{"formula": "substitutional Al on the Ru site at the RuAl(110)/Ti(0001) coincidence interface", "case": "1 antisite/1.26 nm², supercell matching 10:18 surface cells, rotation θ = 5.3°, ε(Ti) = -2.2%, -4.2%", "xc": "r2SCAN", "remark": "not checked against measurements; an idealized interface, with no sites tried inside the Ti; a lower structure may exist; a lower, rearranged form isn't counted; the conductor would break within itself first", "antisite segregation energy to the free RuAl fracture surface relative to a substitutional site in bulk RuAl (negative if bound) [eV]": -1.03}